First-principles data

PET-OMat-S (machine-learned potential) predicts that Zr4MgSn (I422, no. 97) (remark: without LO-TO splitting) has a highest-frequency Γ mode without LO–TO splitting of 335 cm-1.